{"compound": "non-crystalline SiO₂ with 4.1 surface OH groups per square nanometer", "system": "full inhibitor layer of ethanol (bound by EtOH + OH* → C2H5O* + H2O), in-plane cell area 1.45 nm², areal density of 3.4 molecules/nm²", "method": "ωB97M-V//r2SCAN+rVV10", "remark": "r2SCAN+rVV10 missed its lab check on layers' densities and losses; one patch of a glass that a learned potential made; the slab has a lower form; this layer may not form", "mean reaction energy per molecule [eV]": -0.16, "reaction energy of putting back the most weakly held molecule [eV]": -0.04}